At the DFT (LDA) level, ZrTiZn4Al10 [P-1] (remark: doubtful: it includes the strain energy of another functional's geometry) shows a mixing enthalpy with respect to C2/m TiZn2Al5 and C2/m ZrZn2Al5 of 6.701 meV per atom.